Computed values

formula, space group, case, theory, remark, ¹³C hyperfine A-tensor eigenvalue closest to zero [MHz], ¹³C hyperfine tensor eigenvalue with the second-largest absolute value [MHz], A(¹³C) principal value (largest in magnitude) [MHz], core-polarization correction to the ¹³C Fermi-contact hyperfine coupling [MHz]
4H-SiC, P63mc, "O(i)–Si(C) pair, 4H polytype, charge -1, spin 1/2, on the hexagonal site of C, about Cs symmetry, nucleus: C with 4 Si at 1.86 to 1.91 Å, 4.25 Å from the atom with the most spin", HSE06, this charge is never the stable one, 15.8, 16.0, 20.9, -1.29
C, Fd-3m, "C(i)–Si(C) pair, charge +1, spin 1/2, about Cs symmetry, nucleus: C with 3 C at 1.40 to 1.49 Å and 1 Si at 1.78 Å, 2.12 Å from the atom with the most spin", HSE06, -, 82.4, 86.0, 119, -11.1